First-principles data

Bi3SbSeTe5 (Cm), (010) surface, 4.3 Å film | optB88-vdW | ionization energy 4.79 eV